Simulation summary

Q: What does DFT-r2SCAN give for tetragonal K2SnTe5 [I4/mcm, No. 140]?
A: The magnetic moment per atom is 0.0 μ_B/atom.

Q: What does r2SCAN+rVV10 give for ZrO(C2O4) [R-3m]?
A: The magnetic moment per atom is 0.0 μ_B/atom.

Q: What does DFT-r2SCAN give for Ta3B [R-3c]?
A: The magnetic moment per atom is 0.0 μ_B/atom.

Task: estimate the DFT-r2SCAN result for cubic Co4Pd12S7 [I-43m, No. 217].
Answer: magnetic moment per atom 0.0 μ_B/atom

Q: What does r2SCAN+U give for monoclinic FeO7P2 [P21, No. 4]?
A: The magnetic moment per atom is 0.0 μ_B/atom.

Q: What does r2SCAN+rVV10 give for orthorhombic La2Mg2Te5 [Cmc21, No. 36]?
A: The magnetic moment per atom is 0.0 μ_B/atom.

Q: What does DFT-r2SCAN give for SrMo2O6 [Pmma] (remark: the magnetic order is undecided)?
A: The magnetic moment per atom is 0.2 μ_B/atom.

Task: estimate the DFT-r2SCAN result for orthorhombic ordered Co2Ge0.5Si0.5 [Pmn21, No. 31].
Answer: magnetic moment per atom 0.5 μ_B/atom

Q: What does r2SCAN+U+rVV10 give for orthorhombic BiCoO6Y [Pna21, No. 33]?
A: The magnetic moment per atom is 0.0 μ_B/atom.

Task: estimate the DFT-r2SCAN result for Ta3Ni2Ga [C2/m] (remark: the magnetic order is undecided).
Answer: magnetic moment per atom 0.0 μ_B/atom

Task: estimate the DFT-r2SCAN result for monoclinic Fe3SbSn6 [C2/m, No. 12] (remark: the magnetic order is undecided).
Answer: magnetic moment per atom 0.0 μ_B/atom

Task: estimate the r2SCAN+rVV10 result for monoclinic ordered Hg0.6Cd0.4Te [C2, No. 5].
Answer: magnetic moment per atom 0.0 μ_B/atom

Task: estimate the DFT-r2SCAN result for hexagonal NY3 [P63/mcm, No. 193].
Answer: magnetic moment per atom 0.4 μ_B/atom

Task: estimate the r2SCAN+rVV10 result for rock-salt caesium hydride.
Answer: magnetic moment per atom 0.0 μ_B/atom

Q: What does DFT-r2SCAN give for Mn16Be8AlSi23 [P4mm]?
A: The magnetic moment per atom is 0.0 μ_B/atom.

Q: What does r2SCAN+rVV10 give for triclinic O5Pt2Se [P-1, No. 2]?
A: The magnetic moment per atom is 0.0 μ_B/atom.

Q: What does r2SCAN+rVV10 give for monoclinic IrNbO7Ta [P21/c, No. 14]?
A: The magnetic moment per atom is 0.0 μ_B/atom.

Q: What does DFT-r2SCAN give for rhombohedral LuN2V [R-3m, No. 166]?
A: The magnetic moment per atom is 0.0 μ_B/atom.

Q: What does DFT-r2SCAN give for Bi2UO6 [C2/m]?
A: The magnetic moment per atom is 0.0 μ_B/atom.

Task: estimate the r2SCAN+rVV10 result for HfCo2Bi [P3] (remark: the magnetic order is undecided).
Answer: magnetic moment per atom 0.5 μ_B/atom

Task: estimate the r2SCAN+rVV10 result for monoclinic GePbS8Sn6 [Cm, No. 8].
Answer: magnetic moment per atom 0.0 μ_B/atom

Task: estimate the r2SCAN+U result for Ga3TiO6 [Cm].
Answer: magnetic moment per atom 0.0 μ_B/atom

Q: What does DFT-r2SCAN give for cubic FeSnV6 [Pm-3, No. 200]?
A: The magnetic moment per atom is 0.0 μ_B/atom.

Q: What does r2SCAN+rVV10 give for tetragonal GeNb2O7 [I4/mcm, No. 140]?
A: The magnetic moment per atom is 0.0 μ_B/atom.

Task: estimate the DFT-r2SCAN result for tetragonal O2PtZn [P41212, No. 92].
Answer: magnetic moment per atom 0.0 μ_B/atom

Q: What does DFT-r2SCAN give for hexagonal CMn2Tc [P63/mmc, No. 194]?
A: The magnetic moment per atom is 0.0 μ_B/atom.

Q: What does r2SCAN+rVV10 give for orthorhombic O6SbScTi [Pnc2, No. 30]?
A: The magnetic moment per atom is 0.0 μ_B/atom.

Task: estimate the DFT-r2SCAN result for Hf3In2Ga [I4mm].
Answer: magnetic moment per atom 0.0 μ_B/atom

Task: estimate the DFT-r2SCAN result for NaLa2Os3O11 [Pn-3].
Answer: magnetic moment per atom 0.0 μ_B/atom

Q: What does DFT-HSE06 give for monoclinic O7Si2W2 [C2/m, No. 12]?
A: The magnetic moment per atom is 0.0 μ_B/atom.

Task: estimate the r2SCAN+U result for tetragonal Cr2LaNaO4 [P4/mmm, No. 123].
Answer: magnetic moment per atom 0.0 μ_B/atom

Q: What does r2SCAN+rVV10 give for rhombohedral MnNiTe3 [R-3m, No. 166] (remark: the magnetic order is undecided)?
A: The magnetic moment per atom is 0.7 μ_B/atom.